Calculated properties

At the DLPNO-CCSD(T)/CBS//B3LYP-D4 plus ωB97M-V/SMD solvation level, the cleavage of the Si–Ge bond by HF in water for the SiH₂(GeH₃)-GeH₃ cluster model of SiGe (no added explicit waters, c(etchant) = 1 mol dm⁻³, adduct-free direct pathway) (remark: this method missed its lab check; ωB97M-V's barriers for Ge and SiGe are far above those from measured etch rates) shows an effective activation Gibbs energy at 25 °C (maximum rise above the lowest preceding minimum, reactants included) of 202.6 kJ/mol and a base-10 logarithm of the per-bond Eyring rate in s⁻¹ at 25 °C and an etchant concentration of 1 mol L⁻¹ of -22.7.
At the ωB97M-V/C-PCM//B3LYP-D4 level, the aqueous Sc(OH)₂(H₂O)-NHSc(OH)₂(H₂O) + HF + H₃O⁺ reaction (Sc–N cleavage, ScN cluster model) (microsolvated by 3 additional H2O, c(preassociated etchant) = 1 mol/L, entering ligand first adds to the metal center) (remark: this method missed its lab check; the metal has fewer neighbors than in many solids, so may react far more easily than its film; the metal may hold too few waters; ωB97M-V's barriers on metals are below measured ones; forms with a further bridge, which can be much lower, were left out) shows an effective activation Gibbs energy at 25 °C (maximum rise above the lowest preceding minimum, reactants included) of 57.8 kJ/mol and a log10 of the pseudo-first-order Eyring rate constant per bond in s⁻¹ at 25 °C and 1 mol/L preassociated etchant of 2.7.
According to ωB97M-V/C-PCM//B3LYP-D4, neutral hydrolysis in water of the Zr–O bond in the Zr silicate cluster model ZrF₃–OSi(OH)₃ (microsolvated by 3 additional waters, hydrolysis in pure water) (remark: this method missed its lab check; the metal has fewer neighbors than in many solids, so may react far more easily than its film; the metal may hold too few waters; ωB97M-V's barriers on metals are below measured ones; forms with a further bridge, which can be much lower, were left out) has an effective activation Gibbs energy at 25 °C (maximum rise above the lowest preceding minimum, reactants included) of 64.6 kJ/mol and a log10(k_Eyring/s⁻¹) per bond at 25 °C in pure water of 1.5.
At the LC-ωPBE-D3(BJ)/SMD//B3LYP-D4 level, aqueous-phase Sn–O bond scission in the SnO₂ cluster model Sn(OH)₃-OSn(OH)₃ by CH3COOH (microsolvated by 3 extra waters, 1 mol/L etchant, metal binds the entering ligand first) (remark: this method missed its lab check; the metal has fewer neighbors than in many solids, so may react far more easily than its film; the metal may hold too few waters; ωB97M-V's barriers on metals are below measured ones; forms with a further bridge, which can be much lower, were left out) shows a ΔG‡(25 °C, largest rise from reactants or any earlier minimum, incl. off-path) of 45.6 kJ/mol and a base-10 logarithm of the per-bond Eyring rate in s⁻¹ at 25 °C and an etchant concentration of 1 mol L⁻¹ of 4.8.
At the r²SCAN-D4/SMD//B3LYP-D4 level, the aqueous cleavage of the Ge-Si bond of GeH2-Si on an edge of a ten-atom cage cut from silicon and capped with H, as on a (100) face, with Si elsewhere (a cluster model of SiGe) by water (+3 explicit H2O, pure H2O, direct, no adduct) (remark: this method missed its lab check; rough, as its top isn't a saddle; ωB97M-V's barriers for Ge and SiGe are far above those from measured etch rates) shows an effective activation Gibbs energy at 25 °C (maximum rise above the lowest preceding minimum, reactants included) of 177.6 kJ/mol and a log10(k_Eyring/s⁻¹) per bond at 25 °C in pure water of -18.3.
At the r²SCAN-D4/SMD//B3LYP-D4 level, the aqueous cleavage of the Si-N bond of Si(SiH3)(NH2)2-NHSiH3 (a cluster model of silicon-rich nitride) by HF with H3O⁺ (3 further explicit waters, etchant at 1 mol/L, its parts already together, an alternative to the lowest path found, associative path) (remark: this method missed its lab check; rough, as a constrained structure stands in for a saddle; ωB97M-V's Si-N barriers are far below those from measured etch rates) shows an effective activation Gibbs energy at 25 °C (maximum rise above the lowest preceding minimum, reactants included) of 47.5 kJ/mol.
According to LC-ωPBE-D3(BJ)/SMD//B3LYP-D4, OH⁻-mediated Sn–O bond cleavage in the SnF₃-OSi(OH)₃ cluster model of tin silicate in aqueous solution (hydrolysis in 1 M etchant with 3 extra explicit solvent waters) (remark: this method missed its lab check; the metal has fewer neighbors than in many solids, so may react far more easily than its film; the metal may hold too few waters; ωB97M-V's barriers on metals are below measured ones; forms with a further bridge, which can be much lower, were left out) has an effective activation Gibbs energy at 25 °C (maximum rise above the lowest preceding minimum, reactants included) of 53.5 kJ/mol and a base-10 logarithm of the per-bond Eyring rate in s⁻¹ at 25 °C and an etchant concentration of 1 mol L⁻¹ of 3.4.
According to r²SCAN-D4/SMD//B3LYP-D4, the aqueous oxidation of the Si-H bond of SiH2(GeH3)-H (a cluster model of SiGe) by H2O2 with HCl (3 further explicit waters, etchant at 1 mol/L, its parts already together, one-step oxidation) (remark: this method missed its lab check) has an effective activation Gibbs energy at 25 °C (maximum rise above the lowest preceding minimum, reactants included) of 86.1 kJ/mol and a log10 of the pseudo-first-order Eyring rate constant per bond in s⁻¹ at 25 °C and 1 mol/L preassociated etchant of -2.3.
At the r²SCAN-D4/SMD//B3LYP-D4 level, the aqueous cleavage of the Ge-Ge bond of GeH2-Ge on an edge of a ten-atom cage cut from germanium and capped with H, as on a (100) face (a cluster model of germanium) by HF2⁻ (1 M etchant, +3 explicit H2O, direct reaction, no adduct formed) (remark: this method missed its lab check; rough, as its top isn't a saddle; ωB97M-V's barriers for Ge and SiGe are far above those from measured etch rates) shows an effective activation Gibbs energy at 25 °C (maximum rise above the lowest preceding minimum, reactants included) of 138.5 kJ/mol and a base-10 logarithm of the per-bond Eyring rate in s⁻¹ at 25 °C and an etchant concentration of 1 mol L⁻¹ of -11.5.
At the r²SCAN-D4/SMD//B3LYP-D4 level, the aqueous cleavage of the Si-P bond of Si(OH)3-PH2 (a cluster model of phosphorus-doped silicon) by HF (3 additional explicit water molecules, 1 M etchant, direct pathway without an adduct, not the lowest path found) (remark: this method missed its lab check) shows an effective activation Gibbs energy at 25 °C (maximum rise above the lowest preceding minimum, reactants included) of 53.3 kJ/mol.
According to r²SCAN-D4/SMD//B3LYP-D4, the Si–H bond-breaking reaction of the model silicon cluster Si(SiH₃)(OH)₂-H with NH₂O⁻ in water (extra explicit waters: 3, etchant: 1 M, mechanism: associative) (remark: this method missed its lab check; a lower path may exist) has an effective activation Gibbs energy at 25 °C (maximum rise above the lowest preceding minimum, reactants included) of 63.0 kJ/mol and a base-10 logarithm of the per-bond Eyring rate in s⁻¹ at 25 °C and an etchant concentration of 1 mol L⁻¹ of 1.8.
At the ωB97M-V/SMD//B3LYP-D4 level, the aqueous cleavage of the Si-O bond of Si(OH)3-OH by HF2⁻ (4 further explicit waters, etchant at 1 mol/L, associative path) (remark: this method missed its lab check) shows an effective activation Gibbs energy at 25 °C (maximum rise above the lowest preceding minimum, reactants included) of 48.7 kJ/mol, a base-10 logarithm of the per-bond Eyring rate in s⁻¹ at 25 °C and an etchant concentration of 1 mol L⁻¹ of 4.3 and a decimal logarithm of the second-order Eyring rate coefficient per bond in dm³ mol⁻¹ s⁻¹ at 25 °C and infinite dilution of 4.3.
According to r²SCAN-D4/SMD//B3LYP-D4, the aqueous cleavage of the Si-O bond of SiF-O at a corner of the cube Si8O12, whose other corners bear H (a cluster model of SiO2) by OH⁻ (extra explicit waters: 3, etchant: 1 M, mechanism: associative) (remark: this method missed its lab check) has an effective activation Gibbs energy at 25 °C (maximum rise above the lowest preceding minimum, reactants included) of 49.4 kJ/mol and a base-10 logarithm of the per-bond Eyring rate in s⁻¹ at 25 °C and an etchant concentration of 1 mol L⁻¹ of 4.1.
At the PBE0-D3(BJ)/SMD//B3LYP-D4 level, the aqueous cleavage of the Si-C bond of Si(OH)2-CH2 in the ring Si(OH)2CH2(SiH2CH2)2 (a cluster model of SiC or SiCO) by HF2⁻ (3 further explicit waters, etchant at 1 mol/L, associative path) (remark: this method missed its lab check) shows an effective activation Gibbs energy at 25 °C (maximum rise above the lowest preceding minimum, reactants included) of 153.8 kJ/mol and a base-10 logarithm of the per-bond Eyring rate in s⁻¹ at 25 °C and an etchant concentration of 1 mol L⁻¹ of -14.2.
At the LC-ωPBE-D3(BJ)/SMD//B3LYP-D4 level, Si–Si bond oxidation in SiH₂(OH)-SiH₃ (Si cluster model) by aqueous ClO⁻ (etchant conc. 1 M, single-step oxidation, 3 added explicit H₂O) (remark: this method missed its lab check; only the oxidant's O transfer was searched, and its Cl transfer may be much faster) shows an effective activation Gibbs energy at 25 °C (maximum rise above the lowest preceding minimum, reactants included) of 44.1 kJ/mol and a base-10 logarithm of the per-bond Eyring rate in s⁻¹ at 25 °C and an etchant concentration of 1 mol L⁻¹ of 5.1.
At the ωB97M-V/SMD//B3LYP-D4 level, the aqueous oxidation of the Si-Si bond of Si(OH)-Si at a corner of a ten-atom cage cut from silicon and capped with H, as on a (111) face (a cluster model of silicon) by H2O2 with F⁻ (nonconcerted oxidation, 3 additional explicit H₂O, 1 M preformed etchant complex) (remark: this method missed its lab check) shows an effective activation Gibbs energy at 25 °C (maximum rise above the lowest preceding minimum, reactants included) of 74.3 kJ/mol and a log10 of the pseudo-first-order Eyring rate constant per bond in s⁻¹ at 25 °C and 1 mol/L preassociated etchant of -0.2.
At the ωB97M-V/C-PCM//B3LYP-D4 level, the aqueous cleavage of the Si-H bond of Si(OH)-H on an edge of a ten-atom cage cut from silicon and capped with H, as on a (100) face (a cluster model of silicon) by HF with H3O⁺ (explicit solvation by 3 extra waters, 1 molar etchant in preassociated form, associative channel, distinct from the lowest channel identified) (remark: this method missed its lab check) shows an effective activation Gibbs energy at 25 °C (maximum rise above the lowest preceding minimum, reactants included) of 95.4 kJ/mol.
At the LC-ωPBE-D3(BJ)/SMD//B3LYP-D4 level, MoO₃ etching in water (cluster MoO₂(OH)-OMoO₂OH, Mo-O bond broken by 2 HF) (microsolvated by 3 additional H2O, c(preassociated etchant) = 1 mol/L, entering ligand first adds to the metal center) (remark: this method missed its lab check; a lower path may exist; the metal has fewer neighbors than in many solids, so may react far more easily than its film; the metal may hold too few waters; ωB97M-V's barriers on metals are below measured ones; forms with a further bridge, which can be much lower, were left out) shows an effective activation Gibbs energy at 25 °C (maximum rise above the lowest preceding minimum, reactants included) of 25.6 kJ/mol and a log10 of the pseudo-first-order Eyring rate constant per bond in s⁻¹ at 25 °C and 1 mol/L preassociated etchant of 8.3.
At the r²SCAN-D4/SMD//B3LYP-D4 level, the aqueous reaction of water with the SiCN model cluster SiF₃-N(CH₃)SiH₃ that breaks the Si–N bond (pure water, 3 explicit water molecules added, via the associative pathway) (remark: this method missed its lab check; ωB97M-V's Si-N barriers are far below those from measured etch rates) shows an effective activation Gibbs energy at 25 °C (maximum rise above the lowest preceding minimum, reactants included) of 37.2 kJ/mol and a log10(k_Eyring/s⁻¹) per bond at 25 °C in pure water of 6.3.
According to ωB97M-V/SMD//B3LYP-D4, Si–O bond cleavage in the low-k organosilicate cluster model Si(OSiH₃)(CH₃)₂–OSiH₃ by OH⁻ with N(CH₃)₄⁺ in aqueous solution (with 3 extra water molecules treated explicitly, 1 mol L⁻¹ preassembled etchant, via an associative pathway) (remark: this method missed its lab check) has an effective activation Gibbs energy at 25 °C (maximum rise above the lowest preceding minimum, reactants included) of 57.3 kJ/mol and a log10 of the pseudo-first-order Eyring rate constant per bond in s⁻¹ at 25 °C and 1 mol/L preassociated etchant of 2.7.
At the ωB97M-V/SMD//B3LYP-D4 level, the aqueous Ti(OH)₂F-OTi(OH)₃ + HF + H₃O⁺ reaction (Ti–O cleavage, TiO₂ cluster model) (microsolvated by 3 additional H2O, c(preassociated etchant) = 1 mol/L, entering ligand first adds to the metal center) (remark: this method missed its lab check; the metal has fewer neighbors than in many solids, so may react far more easily than its film; the metal may hold too few waters; ωB97M-V's barriers on metals are below measured ones; forms with a further bridge, which can be much lower, were left out) shows an effective activation Gibbs energy at 25 °C (maximum rise above the lowest preceding minimum, reactants included) of 54.1 kJ/mol and a log10 of the pseudo-first-order Eyring rate constant per bond in s⁻¹ at 25 °C and 1 mol/L preassociated etchant of 3.3.
According to ωB97M-V/C-PCM//B3LYP-D4, cleavage of the Si-Si linkage in the Si:C cluster model Si(OH)₃-SiH₂CH₃ by aqueous HF₂⁻ (microsolvated by 3 extra waters, 1 mol/L etchant, associative route, not the most favorable path found) (remark: this method missed its lab check) has an effective activation Gibbs energy at 25 °C (maximum rise above the lowest preceding minimum, reactants included) of 85.7 kJ/mol.
At the LC-ωPBE-D3(BJ)/SMD//B3LYP-D4 level, the aqueous cleavage of the Si-O bond of Si(OH)3-OH by water (6 further explicit waters, in pure water, associative path) (remark: this method missed its lab check) shows an effective activation Gibbs energy at 25 °C (maximum rise above the lowest preceding minimum, reactants included) of 75.1 kJ/mol and a log10(k_Eyring/s⁻¹) per bond at 25 °C in pure water of -0.4.
According to LC-ωPBE-D3(BJ)/SMD//B3LYP-D4, the aqueous hydrolysis of [BF₃-F]⁻ at its B–F bond with the help of HF (1 M etchant, +3 explicit H2O, direct reaction, no adduct formed) (remark: this method missed its lab check) has an effective activation Gibbs energy at 25 °C (maximum rise above the lowest preceding minimum, reactants included) of 151.9 kJ/mol and a base-10 logarithm of the per-bond Eyring rate in s⁻¹ at 25 °C and an etchant concentration of 1 mol L⁻¹ of -13.8.
At the LC-ωPBE-D3(BJ)/SMD//B3LYP-D4 level, the aqueous cleavage of the Si-O bond of Si(C(CH3)3)(CH3)2-OSiH3 (a cluster model of a silylated oxide or low-k film) by H3PO4 (1 M etchant, +3 explicit H2O, direct reaction, no adduct formed) (remark: this method missed its lab check) shows an effective activation Gibbs energy at 25 °C (maximum rise above the lowest preceding minimum, reactants included) of 131.5 kJ/mol and a base-10 logarithm of the per-bond Eyring rate in s⁻¹ at 25 °C and an etchant concentration of 1 mol L⁻¹ of -10.2.
At the PBE0-D3(BJ)/SMD//B3LYP-D4 level, Si–N bond cleavage in the silicon nitride cluster model Si(NH₂)₃-N(SiH₃)₂ by HF with H₃PO₄ in aqueous solution (with 3 extra water molecules treated explicitly, 1 mol L⁻¹ preassembled etchant, via an associative pathway) (remark: this method missed its lab check; probably overstates the barrier, as another protonated group would leave first; rough, as its top isn't a saddle; ωB97M-V's Si-N barriers are far below those from measured etch rates) shows an effective activation Gibbs energy at 25 °C (maximum rise above the lowest preceding minimum, reactants included) of 112.7 kJ/mol and a log10 of the pseudo-first-order Eyring rate constant per bond in s⁻¹ at 25 °C and 1 mol/L preassociated etchant of -7.0.
At the LC-ωPBE-D3(BJ)/SMD//B3LYP-D4 level, the aqueous cleavage of the Si-H bond of Si(SiH3)3-H (a cluster model of silicon) by OH⁻ (6 further explicit waters, etchant at 1 mol/L, an alternative to the lowest path found, associative path) (remark: this method missed its lab check) shows an effective activation Gibbs energy at 25 °C (maximum rise above the lowest preceding minimum, reactants included) of 87.8 kJ/mol.
According to ωB97M-V/SMD//B3LYP-D4, the aqueous cleavage of the Ge-Ge bond of Ge(GeH3)3-GeH3 (a cluster model of germanium) by F⁻ with NH4⁺ (3 further explicit waters, etchant at 1 mol/L, its parts already together, direct path with no adduct) (remark: this method missed its lab check; ωB97M-V's barriers for Ge and SiGe are far above those from measured etch rates) has an effective activation Gibbs energy at 25 °C (maximum rise above the lowest preceding minimum, reactants included) of 168.5 kJ/mol and a log10 of the pseudo-first-order Eyring rate constant per bond in s⁻¹ at 25 °C and 1 mol/L preassociated etchant of -16.7.
According to ωB97M-V/C-PCM//B3LYP-D4, HF-mediated scission of the B–N bond in B(NH₂)₂–NHB(NH₂)₂ in water (boron nitride cluster model) (extra explicit waters: 3, etchant: 1 M, mechanism: associative) (remark: this method missed its lab check; probably overstates the barrier, as another protonated group would leave first) has an effective activation Gibbs energy at 25 °C (maximum rise above the lowest preceding minimum, reactants included) of 50.2 kJ/mol and a base-10 logarithm of the per-bond Eyring rate in s⁻¹ at 25 °C and an etchant concentration of 1 mol L⁻¹ of 4.0.
According to r²SCAN-D4/SMD//B3LYP-D4, Si-O bond breaking by F⁻(aq) in SiO₂ modeled as a SiF₃-OSiH₃ cluster (microsolvated by 4 extra waters, 1 mol/L etchant, associative route, not the most favorable path found) (remark: this method missed its lab check; rough, as a constrained structure stands in for a saddle) has an effective activation Gibbs energy at 25 °C (maximum rise above the lowest preceding minimum, reactants included) of 30.7 kJ/mol.
At the ωB97M-V/C-PCM//B3LYP-D4 level, aqueous-phase scission of the silicon–oxygen bond in Si(OSiH₃)₃-OSiH₃ (a molecular model for SiO₂) by the H₂PO₄⁻ ion (extra explicit waters: 3, etchant: 1 M, mechanism: associative) (remark: this method missed its lab check) shows an effective activation Gibbs energy at 25 °C (maximum rise above the lowest preceding minimum, reactants included) of 63.0 kJ/mol and a base-10 logarithm of the per-bond Eyring rate in s⁻¹ at 25 °C and an etchant concentration of 1 mol L⁻¹ of 1.8.
At the ωB97M-V/C-PCM//B3LYP-D4 level, the aqueous cleavage of the Si-O bond of Si(NH2)3-OSiH3 (a cluster model of silicon oxynitride) by two HF (3 further explicit waters, etchant at 1 mol/L, its parts already together, associative path) (remark: this method missed its lab check; probably overstates the barrier, as another protonated group would leave first) shows an effective activation Gibbs energy at 25 °C (maximum rise above the lowest preceding minimum, reactants included) of 71.0 kJ/mol and a log10 of the pseudo-first-order Eyring rate constant per bond in s⁻¹ at 25 °C and 1 mol/L preassociated etchant of 0.3.